Calculated properties

atomic Al adsorbed on Al/Rh-terminated RhAl(110) precovered with 8.9 O per nm² (1.01 nm² cell) was studied in r2SCAN+rVV10//rev-vdW-DF2 (remark: the same calculation in rev-vdW-DF2 missed its lab check on clean surfaces; the surface itself rearranges; may include a further rebuilding of the surface), where its formation energy relative to the Al bulk phase equals -2.28 eV and its adsorption energy penalty vs. the clean surface (positive = weaker binding) equals -1.72 eV.
Within r2SCAN, CoAl (space group Pm-3m) (under a constant hydrostatic pressure of 4 GPa, in tension along [100], other stresses relaxed, stress and strain counted from the hydrostatic state) (remark: run without spin, though a magnetic state lies lower at the highest stress; past the first instability in r2SCAN) is found to have an enthalpy change ΔH at a tensile strain of 42.5% of 589.8 meV/atom, an enthalpy change ΔH at a tensile strain of 45% of 649.6 meV/atom, an enthalpy change ΔH at a tensile strain of 47.5% of 712.1 meV/atom, an enthalpy change ΔH at a tensile strain of 50% of 777.0 meV/atom, an enthalpy change ΔH at a tensile strain of 52.5% of 843.7 meV/atom and an enthalpy change ΔH at a tensile strain of 55% of 912.1 meV/atom.
F atom transfer from adsorbed CH$_{3}$F to the Si-terminated Mo$_{5}$Si$_{3}$(110) surface, leaving CH$_{3}$* was studied in rev-vdW-DF2 (remark: a structure isn't fully relaxed), where its length of the breaking C-F bond in the transition state equals 2.07 angstrom, its imaginary frequency of the transition state (magnitude, rigid slab) equals 172 1/cm, its net atomic Bader charges summed over the adsorbate in the transition state equals -0.48 e and its change in forward activation energy on including zero-point energy equals -0.12 eV.
Within ωB97X-D3(BJ), the gas-phase addition WOCl4 + HBr → W(OH)BrCl4 is found to have a Δ‡S at 298 K and 1 bar (singlet PES, referenced to separated reactants) of -144.0 J/(mol K) and a ZPVE term in the enthalpy barrier for the singlet channel with respect to infinitely separated reactants of -1.1 kJ/mol.
Within ωB97X-D3(BJ), the transition state of the gas-phase protolysis Pt(NH2)F5 + NH3 → Pt(NH2)2F4 + HF (triplet path) is found to have a H-F distance (forming bond) of 0.95 angstrom and a Mayer's bond order for the nascent hydrogen-fluorine bond of 0.88.
Within RPBE//rev-vdW-DF2, F atom transfer from adsorbed Al(CH$_{3}$)F$_{2}$ to the Al-terminated Ni$_{2}$Al$_{3}$(10-11) surface, leaving Al(CH$_{3}$)F* is found to have an activation energy from the adsorbed reactant of 0.45 eV and an E$_{TS}$ − E(gas-phase reactant) of -1.31 eV.
Sc(acac)3 adsorbed on Al/Sc-terminated Al3Sc(111) precovered with 6.9 H per nm² (2.03 nm² cell, acac: acetylacetonate) was studied in r2SCAN+rVV10//rev-vdW-DF2 (remark: the same calculation in rev-vdW-DF2 missed its lab check on clean surfaces; the search may have missed a lower arrangement of the layer), where its adsorption energy E$_{ads}$ (negative = bound) equals -2.32 eV and its adsorption energy penalty vs. the clean surface (positive = weaker binding) equals 0.79 eV.
Within PBEsol, the band of the Hf-O stretch of OH bonded to Hf (one mode per cell) at the reacting site before the step Hf-O-H* + Hf(NMe2)4 → Hf-O-Hf(NMe2)3* + HNMe2 (earlier: HfCl4 binds at O-H and loses Cl as HCl, then H2O replaces the grafted group's Cl with OH, releasing HCl (three times)) on α-cristobalite SiO$_{2}$(101) slab bearing 4.9 single silanols (≡Si-OH) per square nanometer of surface (1.6 nm² cell) (remark: such values missed their lab check in r2SCAN+rVV10; less sure, as it couples to atoms that were held) is found to have a vibrational frequency in the harmonic approximation of 700 1/cm.
Within r2SCAN on HSE06 geometries, Al on C's site next to interstitial C in C (space group Fd-3m) (charge -2, spin 1/2, about Cs symmetry, nucleus: Al with 5 C at 1.80 to 2.04 Å, part of the defect, 2.4 Å from the atom with the most spin) is found to have an e²qQ/h of ²⁷Al of -8.04 MHz and a Voronoi spin population of the atom of 0.003 electrons.
Within r2SCAN-D4//ωB97X-D3(BJ), the gas-phase dissociation Co(vtms)(CO)2(NO) → Co(vtms)(CO)2 + NO (vtms: vinyltrimethylsilane) (remark: not checked against measurements) is found to have a ΔE$_{diss}$(0 K) of 2.04 eV.
An O atom (bonded to 2 Hf at 1.90 to 1.97 Å with an angle of 132°; 2.3 Å from the defect's centre; 2.3 Å into the amorphous HfO2 from the electrode's outer plane) at a Ti vacancy (in the electrode's outer plane) in a stack of amorphous HfO$_{2}$ capacitor with TiN(001) electrodes was studied in r2SCAN ΔSCF (remark: atoms' shifts narrowly missed their lab check; one small model of the interface; the stack has a lower, rebuilt form; the shift's zero is unsure by a few tenths of an eV), where its O 1s BE shift (reference: mean peak position in defect-free amorphous HfO$_{2}$, 3–5.5 Å from the metal) equals -1.32 eV.
the reaction of H₂O₂ with NbO(OH)₂–ONbO(OH)₂ (model compound for Nb₂O₅) in water that cleaves the Nb–O linkage but not the reagent's O–O bond (3 further explicit waters, etchant at 1 mol/L, a path on which the metal first binds the new group) was studied in r2SCAN-D4/SMD//B3LYP-D4 (remark: this method missed its lab check; no saddle was found, so a constrained structure stands in for it; includes the metal's uptake of water; the metal may hold too few waters; forms with a further bridge, which can be much lower, were left out), where its Gibbs free energy change at 25 °C on going from the separated reactants to transition state 4 (breaking of the Nb-O bond) equals -27.7 kJ/mol.
perovskite SrHfO$_{3}$ with 1 La_Sr and 1 Li_Sr substitutions in 8 formula units (lowest arrangement found, stress-free, space group Pm, pseudocubic axes a ≤ b ≤ c, single domain at 0 K and fixed strain) was studied in LDA (remark: not checked against measurements), where its relative permittivity ε$_{r}$ in the a direction from the D–E chord between ±1 MV/cm equals 31.4, its P(1 MV/cm) − P(0) along a in the stiffer sense equals 2.64 μC cm⁻², its volumetric energy density on charging to 1 MV cm⁻¹ in the dielectrically stiffer sense along a equals 1.31 J/cm³, its polarization change ΔP along a under 1 MV/cm applied in the dielectrically softer sense equals 2.74 μC cm⁻² and its energy storage density (ESD) at 1 MV/cm in the softer of the ±a directions equals 1.38 J/cm³.
Within ωB97M-V/C-PCM//B3LYP-D4, Ge-H scission by H2O (aq., Ge(GeH$_{3}$)(SiH$_{3}$)$_{2}$-H cluster for SiGe) (3 further explicit waters, in pure water, direct path with no adduct) (remark: this method missed its lab check; ωB97M-V's barriers for Ge and SiGe are far above those from measured etch rates) is found to have an overall free-energy barrier ΔG‡ (25 °C, largest climb from the reactants or any earlier minimum) of 218.5 kJ/mol and a log10 k (Eyring, per bond, k in s⁻¹, 25 °C, pure water) of -25.5.
A defect pair of a fluorine substitutional on oxygen and a hydrogen interstitial in rhombohedral AlLaO$_{3}$ (charge 0, atom: O with 2 Al at 1.87 to 1.94 Å and 4 La at 2.34 to 3.15 Å, 2.1 Å from the defect) was studied in PBEsol ΔSCF on r2SCAN geometries (remark: such values missed their lab check), where its O 1s binding energy shift with respect to the pristine bulk equals -0.36 eV.
the polar Pca2₁ phase of Hf$_{0.5}$Zr$_{0.5}$O$_{2}$ with 6.25 cat.% Y and 3.12 cat.% W (stress-free, one quasi-random Zr15Hf14Y2WO64 cell) was studied in LDA (remark: not checked against measurements), where its polycrystalline bulk modulus in the Hill approximation equals 223 GPa and its Hill average of the shear modulus, μ$_{H}$ equals 110 GPa.
Within r2SCAN, an O atom (bonded to 2 In and 2 Zn; 3.14 Å from the defect) at interstitial H (charge -1; as H on metal; nearest metals Zn at 1.7 Å, Zn at 1.7 Å, In at 3.2 Å, In at 3.2 Å and Zn at 3.5 Å) in non-crystalline In–Ga–Zn oxide with [In]:[Ga]:[Zn] = 2:1:2 (remark: such values missed their lab check; a learned potential made the glass; usually not the lowest form at this charge) is found to have a NQCC C_Q for ¹⁷O of 1.56 MHz and a quadrupole asymmetry parameter η of 0.80.
A defect pair of a nitrogen substitutional on oxygen and a nitrogen substitutional on oxygen in ZrSiO$_{4}$ (space group I4$_{1}$/amd) (charge +1, spin 1/2, about C1 symmetry, nucleus: O with 1 Si at 1.62 Å and 2 Zr at 2.09 to 2.42 Å, 2.64 Å from the atom with the most spin) was studied in DD-PBE0 on HSE06 geometries (remark: a lower, rearranged state exists), where its a$_{iso}$(¹⁷O) equals 0.73 MHz, its uniaxial hyperfine constant b of the oxygen-17 nucleus (A∥ = a + 2b) equals -4.80 MHz, its ¹⁷O NQCC equals -3.09 MHz and its Voronoi spin population of the atom equals 0.026 electrons.
Within r2SCAN, a chlorine substitutional on carbon in 4H-SiC (space group P6$_{3}$mc) (4H polytype, charge 0, Cs symmetry, atom: the defect's Cl, with 4 Si as neighbours) is found to have an on-site force constant along the stiffest axis (all other atoms fixed) of 11.5 eV/Å², a self-force constant along the middle principal axis with the rest of the lattice frozen of 10.4 eV/Å² and a smallest eigenvalue of the on-site force-constant matrix with all other atoms held fixed of 7.33 eV/Å².
Cl diffusion along the Σ13 (431)[-111] symmetric tilt grain boundary in bcc Mo was studied in PBEsol (remark: the same calculation in r2SCAN missed its lab check), where its total activation energy for diffusion along [-111] equals 0.76 eV, its total activation energy for diffusion along [2-57] equals 2.47 eV, its change in diffusion activation energy from bulk to boundary (direction of lowest activation energy) equals -2.41 eV and its activation energy of the triple product sδD_gb minus that of bulk diffusion (easiest direction) equals -3.91 eV.
Within RPBE//r2SCAN+rVV10, the etch step *HfCl + HCl(g) → *HfCl-Cl + H (on 1 O), where Cl is shared with Hf (HCl splitting its H-Cl bond; once the site has reacted with 1 HCl) on bare monoclinic HfO2(-111) (1.31 nm² cell) (remark: not checked against measurements; a higher saddle may lie on the way; a lower path may exist; the saddle covers only a later part of the step) is found to have an activation energy from the initial state of 0.72 eV and a TS energy relative to separated reactants of 0.20 eV.
Within HISS, a defect pair of substitutional arsenic and substitutional phosphorus in diamond-cubic Ge (net spin 1 μB at charge +1 and 0 μB at charge 0, in a metastable form at charge 0) (remark: the pair isn't bound at some charges; from an extrapolated curve; such barriers missed their lab check, and real ones can be far lower) is found to have an electron capture barrier E$_{b}$ (classical, CCD, initial charge state q = +1) of 0.15 eV.
Within harmonic transition-state theory on optB88-vdW//rev-vdW-DF2, the SiH$_{3}$N(CH$_{3}$)$_{2}$* → SiH$_{2}$N(CH$_{3}$)$_{2}$* + H* step on CoSi$_{2}$(111) with Si termination and 3.4 EtCp per nm² preadsorbed (1.49 nm² cell) (remark: the same calculation in rev-vdW-DF2 missed its lab check on clean surfaces' barriers; the layer has a lower arrangement that the search missed; the barrier may be too high, as the path starts above the reactants' lowest state; may be too fast, as any rise to the separated fragments isn't counted) is found to have a log10 k$_{fwd}$ (s⁻¹) at 200 °C of -9.0, a log10 k$_{fwd}$ (s⁻¹) at 300 °C of -5.7, a log10 k$_{fwd}$ (s⁻¹) at 400 °C of -3.4 and a log10 of the unblocked reaction probability per gas-surface encounter at 300 °C (no blocking by the layer) of -17.4.
Within RPBE//r2SCAN+rVV10, the reaction CH3* + H* → CH4(g) (recombinative desorption) at two bonded surface atoms (In-CH3 and N-H) on otherwise clean InN(10-10) surface (1.61 nm² cell) (remark: r2SCAN+rVV10 missed its lab check on barriers) is found to have a barrier height of 2.33 eV and a reverse barrier height with respect to the products in their adsorbed state of 1.12 eV.